Calculated properties

When hcp Ir (at a pressure of 5 GPa) is calculated with DFT (r2SCAN), the min. optical phonon freq. at Γ (imag. as negative) is 126.8 cm-1.
We ran DFT (PBEsol) on Mo3Co (space group No. 71) (in the WMo3 lattice) and found that its theoretical band-gap energy is 0.00 eV.